{"formula": "Lu5Pd2Cu2", "sg": "I4/mmm, #139", "xc": "r2SCAN", "density ρ [g/cm3]": 10.71, "energy relative to competing phases [meV per atom]": 35, "atomisation energy per atom [eV atom⁻¹]": 4.68, "total DOS at the Fermi energy [per eV per atom]": 0.64}
{"formula": "vacancy-ordered double perovskite cesium hexaiodohafnate", "xc": "G0W0 with spin-orbit coupling", "calculated E_gap [eV]": 3.82}
{"formula": "Na4NbAlAs4", "sg": "I222, #23", "xc": "r2SCAN", "density ρ [g/cm3]": 3.41, "energy relative to competing phases [meV per atom]": 33, "atomisation energy per atom [eV atom⁻¹]": 3.21}
{"formula": "(0001)-oriented CaScO2 surface", "sg": "R-3m, #166", "xc": "r2SCAN", "surface energy γ [J m-2]": 0.93}
{"formula": "Ba3Au3C16", "sg": "Pmm2", "xc": "r2SCAN+rVV10", "Wulff-averaged surface energy [J m-2]": 0.68, "area fraction of the dominant facet family in the Wulff shape [%]": 74, "flatness of the equilibrium crystal habit": 6.9, "elongation of the Wulff shape": 1.06, "Wulff shape sphericity Ψ": 0.53, "E_form (5 nm NP) [eV atom⁻¹]": -0.071}
{"formula": "MgSb2O6", "sg": "P321", "xc": "r2SCAN+rVV10", "shear modulus μ [GPa]": 86, "Young's modulus of elasticity [GPa]": 218}
{"formula": "Sc7Ga(AsO4)8", "sg": "Fmm2, #42", "case": "ISPIN = 1", "xc": "r2SCAN", "average volume per atom [A^3/atom]": 11.4}
{"formula": "ZrIrPt2", "sg": "P4/mmm, #123", "xc": "r2SCAN", "E_form [eV atom⁻¹]": -0.98}
{"formula": "TiFeSb", "sg": "P42/mmc", "case": "(001) surface", "xc": "r2SCAN", "surface energy γ [J m-2]": 1.38}
{"formula": "BaMgO2", "sg": "P3121, #152", "xc": "HSE06", "calculated E_gap [eV]": 4.71}
{"formula": "(103)-oriented Ni2PtGa3 surface", "sg": "P212121, #19", "case": "ISPIN = 1", "xc": "r2SCAN", "surface energy γ [J m-2]": 1.54}
{"formula": "CaCo7F16", "sg": "I422, #97", "xc": "HSE06", "density ρ [g/cm3]": 4.75, "energy relative to competing phases [meV per atom]": 73}
{"formula": "magnesium indium selenide", "sg": "I-4, #82", "xc": "r2SCAN", "K_0 [GPa]": 30}
{"formula": "LaBi2O3N", "sg": "P21/m", "xc": "r2SCAN+rVV10", "E_form [eV atom⁻¹]": -1.64}
{"formula": "In3Se4", "sg": "P-3m1", "xc": "r2SCAN+rVV10", "Wulff-averaged surface energy [J m-2]": 0.33, "area fraction of the dominant facet family in the Wulff shape [%]": 52, "flatness of the equilibrium crystal habit": 2.27, "elongation of the Wulff shape": 1, "E_form (5 nm NP) [eV atom⁻¹]": -0.578}
{"formula": "LiAlSiTe2Se2", "sg": "C2", "xc": "r2SCAN+rVV10", "K_0 [GPa]": 29}
{"formula": "SrMgO2", "sg": "Pnma, #62", "xc": "r2SCAN", "K_0 [GPa]": 111}
{"formula": "Li2Ni2Mo3O12", "sg": "P-1, #2", "xc": "r2SCAN+U", "density ρ [g/cm3]": 4.03, "experimental value": "Li2Ni2Mo3O12 (Pnma): density = 4.36 g/cm³ (single crystal)"}
{"formula": "Cu3Al4SbSe6", "sg": "R3, #146", "xc": "HSE06", "calculated E_gap [eV]": 2.42}
{"formula": "Ag3(SO4)4", "sg": "P-1, #2", "xc": "r2SCAN", "maximum magnetic moment on an individual atom [μ_B]": 0.47, "μ_0M [T]": 0.00, "min(E_non-FM) − E_FM [meV per magnetic atom]": -4}
{"formula": "Rb3Ti8O8N4", "sg": "R32, #155", "xc": "r2SCAN", "E_form [eV atom⁻¹]": -2.48}
{"formula": "RbTm5TeS7", "sg": "Cm", "xc": "DD-r2SCANH", "remark": "4f levels left out", "DD-r2SCANH minimum direct gap minus fundamental gap [eV]": 0.04}
{"formula": "K3Na9BiNb3O16", "sg": "R3m, #160", "xc": "r2SCAN", "E_form [eV atom⁻¹]": -2.14}
{"formula": "HfAg", "sg": "Cmcm", "xc": "r2SCAN", "density ρ [g/cm3]": 12.12, "atomisation energy per atom [eV atom⁻¹]": 4.55, "total DOS at the Fermi energy [per eV per atom]": 0.886}